DFT results

formula	symmetry	theory	result
HfSeBr$_{2}$	R3m	vdW-DF2	frequency of the lowest Γ-point optical mode (negative values denote imaginary frequencies) 76.20 cm^-1
ZrPd$_{2}$CoSi$_{4}$	Pm	r²SCAN	ρ 6.616 g cm⁻³; mean NN distance 2.359 Å; lattice parameter a 5.706 Å; unit cell dimension b 3.671 Å; length of lattice vector c 5.817 Å; β angle of the conventional unit cell 101.7 degrees
CoPtPdCu	F$\bar{4}$3m	LDA	computed VBM–CBM gap 0.0 eV
YSO	Cm	r²SCAN	enthalpy of formation -2.5 eV atom⁻¹